r2SCAN+rVV10//rev-vdW-DF2 gives the reaction MoCl5* → MoCl4* + Cl* on Mo(110) precovered with 23.2 B per nm² (1.12 nm² cell) (remark: this method puts whole depositions too far uphill; an adsorbed state may be short-lived) a ΔE of reaction with adsorbates at infinite separation of -3.21 eV.